Calculated properties

At the r2SCAN + one-dimensional multiphonon theory with HSE06 coupling level, the vacancy–tellurium complex (V(Si)–Te(Si)) in Si (N↑ − N↓ equivalent to 2 μB at q = 0 and 1 μB at q = -1) (remark: the spin is unsure; such values missed their lab check badly, and real capture can be far faster) shows an electron trapping cross-section at 300 K, direct multiphonon mechanism, trap charge 0 before capture of 9.9e-16 cm².
At the DD-r2SCAN + one-dimensional multiphonon theory with HSE06 coupling level, gold on the gallium site (Au(Ga)) in GaP (N↑ − N↓ equivalent to 2 μB at q = 0 and 1 μB at q = -1) (remark: the spin is unsure; from an extrapolated curve; other routes probably dominate; such values missed their lab check badly, and real capture can be far faster) shows a direct multiphonon-emission cross section for valence-band hole capture at 300 K, q = -1 of 2.1e-18 cm².
At the HISS + one-dimensional multiphonon theory with HSE06 coupling level, a missing oxygen atom (V(O)) in α-quartz SiO2 (P3_221, No. 154) (total magnetization (μB): 1 for q = +1, 0 for q = 0, metastable minimum for q = +1) (remark: one charge is never the lowest (negative U); from an extrapolated curve; such values missed their lab check badly, and real capture can be far faster) shows a direct multiphonon-emission cross section for valence-band hole capture at 300 K, q = 0 of 7e-16 cm².
At the HSE06 + one-dimensional multiphonon theory level, arsenic on the gallium site (As(Ga)) in GaN (N↑ − N↓ equivalent to 1 μB at q = +1 and 0 μB at q = 0) (remark: one charge is never the lowest (negative U); one vibration describes it poorly; near or past the s-wave limit, so it only shows fast capture; such values missed their lab check badly, and real capture can be far faster) shows an electron trapping cross-section at 300 K, direct multiphonon mechanism, trap charge +1 before capture of 8.4e-13 cm², an electron trapping cross-section at 150 K, direct multiphonon mechanism, trap charge +1 before capture of 1.7e-12 cm², an electron trapping cross-section at 450 K, direct multiphonon mechanism, trap charge +1 before capture of 5.4e-13 cm², an electron capture coefficient C_n at 300 K by direct multiphonon capture, initial charge state +1 of 2.2e-05 cm³/s and a thermal activation energy of σ_n near 300 K, electron capture at q = +1 of -0.03 eV.
According to HSE06 + one-dimensional multiphonon theory, a missing hafnium atom (V(Hf)) in monoclinic HfO2 (N↑ − N↓ equivalent to 1 μB at q = +1 and 0 μB at q = 0) (remark: the same atoms are lower as another defect; the host also self-traps holes; from an extrapolated curve; such values missed their lab check badly, and real capture can be far faster) has a direct multiphonon-emission cross section for valence-band hole capture at 300 K, q = 0 of 2.4e-15 cm², a direct multiphonon-emission cross section for valence-band hole capture at 150 K, q = 0 of 2.9e-15 cm², a direct multiphonon-emission cross section for valence-band hole capture at 450 K, q = 0 of 2.1e-15 cm², a direct multiphonon hole capture coefficient at 300 K for the defect in charge state 0 of 1.6e-08 cm³/s and an activation energy of the hole capture cross section near 300 K for charge state 0 of -0.01 eV.
According to r2SCAN + one-dimensional multiphonon theory with HSE06 coupling, a silicon interstitial (Si(i)) in 4H-SiC (P6_3mc, No. 186) (N↑ − N↓ equivalent to 1 μB at q = +1 and 0 μB at q = 0) (remark: a lower state was found; one charge is never the lowest (negative U); from an extrapolated curve; other routes probably dominate; such values missed their lab check badly, and real capture can be far faster) has a direct multiphonon-emission cross section for valence-band hole capture at 300 K, q = 0 of 6.7e-21 cm².
According to HISS + one-dimensional multiphonon theory with HSE06 coupling, an interstitial nitrogen atom (N(i)) in InGaZnO4 (P2/m, No. 10) (ordered cation arrangement, net magnetization 0 μB (q = +3), 1 μB (q = +2)) (remark: an unsure charge correction; the repulsion is overstated; such values missed their lab check badly, and real capture can be far faster) has a direct multiphonon-emission cross section for valence-band hole capture at 300 K, q = +2 of 7.4e-22 cm².
At the DD-r2SCAN + one-dimensional multiphonon theory with HSE06 coupling level, arsenic on the oxygen site (As(O)) in β-Ga2O3 (C2/m, No. 12) (on O bonded to 3 Ga at 1.91 Å on average, magnetization 1 μB per cell at charge +2 and 0 μB per cell at charge +1, not the lowest-energy form at charge +1) (remark: one charge is never the lowest (negative U); other routes probably dominate; depends on where the coupling is taken; such values missed their lab check badly, and real capture can be far faster) shows an electron trapping cross-section at 300 K, direct multiphonon mechanism, trap charge +2 before capture of 1.2e-19 cm².
At the HISS + one-dimensional multiphonon theory with HSE06 coupling level, interstitial Ti in beta-Si3N4 (P63/m) (net spin 3 μB at charge +1 and 2 μB at charge 0) (remark: one charge is never the lowest (negative U); the carrier changes its orbital on the way; from an extrapolated curve; other routes probably dominate; such values missed their lab check badly, and real capture can be far faster) shows an electron trapping cross-section at 300 K, direct multiphonon mechanism, trap charge +1 before capture of 1.1e-17 cm².
At the HISS + one-dimensional multiphonon theory with HSE06 coupling level, an interstitial nitrogen atom (N(i)) in ZnO (total magnetization (μB): 1 for q = +2, 2 for q = +1, metastable minimum for q = +2) (remark: one charge is never the lowest (negative U); from an extrapolated curve; other routes probably dominate; such values missed their lab check badly, and real capture can be far faster) shows an electron trapping cross-section at 300 K, direct multiphonon mechanism, trap charge +2 before capture of 4.7e-20 cm².
At the r2SCAN + one-dimensional multiphonon theory with HSE06 coupling level, iridium on the aluminum site (Ir(Al)) in α-Al2O3 (N↑ − N↓ equivalent to 1 μB at q = -1 and 2 μB at q = -2) (remark: one charge is never the lowest (negative U); the spin is unsure; other routes probably dominate; such values missed their lab check badly, and real capture can be far faster) shows an electron trapping cross-section at 300 K, direct multiphonon mechanism, trap charge -1 before capture of 9.1e-23 cm².
At the r2SCAN + one-dimensional multiphonon theory with HSE06 coupling level, copper on the indium site (Cu(In)) in c-In2O3 (on In bonded to 6 O at 2.18 Å on average, magnetization 2 μB per cell at charge 0 and 1 μB per cell at charge -1, not the lowest-energy form at charge -1) (remark: one charge would lose its carrier to a band; such values missed their lab check badly, and real capture can be far faster) shows an electron trapping cross-section at 300 K, direct multiphonon mechanism, trap charge 0 before capture of 1.5e-19 cm².